{"compound": "bare Mo(110) slab", "system": "Pt atom (bonded to 3 C, and to 3 Mo of the surface) of intact adsorbed Pt(MeCp)Me3, at a coverage of 0.89/nm²", "method": "r2SCAN ΔSCF on r2SCAN+rVV10 geometries", "remark": "not checked against measurements; partly dissociated, with a bond stretched by over 18%; less sure for a transition metal in a compound", "core-level Pt 4f7/2 binding-energy shift (relative to Pt bonded to 8 C in gaseous Pt(MeCp)Me3, after adding the adsorbate-free surface's work function) [eV]": -1.84, "initial-state part of the Pt 4f7/2 shift (relative to Pt bonded to 8 C in gaseous Pt(MeCp)Me3, after adding the adsorbate-free surface's work function) [eV]": 0.89, "final-state (screening) part of the Pt 4f7/2 shift (relative to Pt bonded to 8 C in gaseous Pt(MeCp)Me3, after adding the adsorbate-free surface's work function) [eV]": -2.73}
{"compound": "Ru(0001), with a quarter layer of O in hcp hollows (2×2)", "system": "Pt atom (in C9H15Pt; bonded to 8 C) of the adsorbed product of the step Pt(MeCp)Me3 → C9H15Pt* + H* (Pt(MeCp)Me3 dissociates at a C-H bond of the ring's methyl), coverage 0.99 per nm²", "method": "RPBE ΔSCF on r2SCAN+rVV10 geometries", "remark": "not checked against measurements; the product may have lower forms; less sure for a transition metal in a compound", "core-level Pt 4f7/2 binding-energy shift (relative to Pt bonded to 8 C in gaseous Pt(MeCp)Me3, after adding the adsorbate-free surface's work function) [eV]": -0.50}
{"compound": "p(2×2) asymmetric-dimer reconstruction of clean Si(100)", "system": "Pt atom (bonded to 4 C, and to Si of the surface) of intact adsorbed Pt(MeCp)Me3, at a coverage of 0.85/nm²", "method": "r2SCAN ΔSCF on r2SCAN+rVV10 geometries", "remark": "not checked against measurements; partly dissociated, with a bond stretched by over 18%; at best metastable, as a reacted form is lower; less sure, as electrons probably drifted into a level that the hole pulls down; less sure for a transition metal in a compound", "core-level Pt 4f7/2 binding-energy shift (relative to Pt bonded to 8 C in gaseous Pt(MeCp)Me3) [eV]": -0.43, "final-state (screening) part of the Pt 4f7/2 shift (relative to Pt bonded to 8 C in gaseous Pt(MeCp)Me3) [eV]": -1.74}
{"compound": "bare RuAl(110)", "system": "Pt atom (bonded to 3 C, and to 2 Al and 2 Ru of the surface) of intact adsorbed Pt(MeCp)Me3, coverage 1.00 per nm²", "method": "RPBE ΔSCF on r2SCAN+rVV10 geometries", "remark": "not checked against measurements; partly dissociated, with a bond stretched by over 18%; at best metastable, as a reacted form is lower; less sure for a transition metal in a compound", "core-level Pt 4f7/2 binding-energy shift (relative to Pt bonded to 8 C in gaseous Pt(MeCp)Me3, after adding the adsorbate-free surface's work function) [eV]": -2.08}